Calculated properties

r2SCAN run on Zn4Se2TeS [Pm] finished: atomic volume = 23.3 Å^3/atom
HSE06 run on tetragonal Hf2SiGeO8 [I-4m2, tetragonal] finished: atomic volume = 11.1 Å^3/atom
r2SCAN run on orthorhombic KGa3 intermetallic [F222, orthorhombic] finished: a = 8.796 Å, lattice parameter b = 8.841 Å, cell length c = 14.72 Å
r2SCAN run on cubic TiCu2Ga intermetallic [Fm-3m, cubic], Zn at the Cu position (Zn_Cu), 1 out of 16 finished: ΔE_sub = 0.48 eV
r²SCAN+D4 run on orthorhombic K2MgH3F [Immm, orthorhombic] finished: harmonic average of the effective mass of holes over crystal directions = 1.752 m_0
r2SCAN run on In2Au2Sn [P21/m], (010) surface, 4.7 Å film finished: average nearest-neighbour interatomic distance = 2.785 Å, film thickness measured between the outermost atomic centers = 2.913 Å, shortest interatomic distance d_min = 2.755 Å
PBEsol run on rhombohedral yttrium nitride (Y2N) [R-3m, rhombohedral], (11-20)-oriented surface, slab thickness = 8.7 Å finished: N(E) within ~0.2 eV of E_F = 1.015 states/eV per atom
r2SCAN run on Ti3Ta2NbRu6 [P4mm] finished: a = 4.392 Å, cell length c = 9.371 Å
r²SCAN+SOC run on tetragonal hafnium titanium niobium nitride (Hf2Ti4NbN7) [I4mm, tetragonal], Zr at the Ti position (Zr_Ti) (site 4 of 4), doped with 25% zirconium finished: N(E) within ~0.4 eV of E_F = 0.401 states/eV per atom
r2SCAN run on trigonal rubidium cadmium chromium chloride (RbCdCrCl6) [P312, trigonal], Ti at the Cr position (Ti_Cr), 1 out of 6 finished: ΔE_sub = -1.63 eV
LDA run on monoclinic silver arsenide (AgAs2) [P21/c, monoclinic], (001)-oriented surface, slab thickness = 11.5 Å (remark: doubtful) finished: workfunction = 5.12 eV
HSE06 run on ullmannite-type IrSbSe [P213, cubic], Sn at the Sb position (Sn_Sb), 1 out of 8 finished: theoretical largest eigenvalue gap in the neighborhood of the Fermi level = 1.716 eV, theoretical E_LUMO − E_HOMO = 0.000 eV
r2SCAN run on Mn2Ga5, (100) film, about 9 Å thick finished: N(E) within ~0.2 eV of E_F = 0.477 states/eV per atom, spin polarisation of the electronic states near the Fermi level = -17.59 %, largest on-site spin moment = 3.655 μ_B
PBEsol run on Ru2GeSi [Fm-3m] finished: N(E) within ~0.2 eV of E_F = 0.176 states/eV per atom, mean Fermi speed = 8.568 10⁵ m/s, G_Hill = 102.0 GPa, E_Hill = 270.2 GPa, single-crystal elastic constant C11 = 485.1 GPa, single-crystal elastic constant C12 = 143.2 GPa
r2SCAN run on NaMgCuF6 [P312] (remark: doubtful) finished: harmonic average of the effective mass of holes over crystal directions = 6.678 m_0
optB88-vdW run on monoclinic Pd5Au intermetallic [C2/m, monoclinic], (010)-oriented surface, slab thickness = 4.1 Å (remark: doubtful) finished: N(E) within ~0.2 eV of E_F = 2.333 states/eV per atom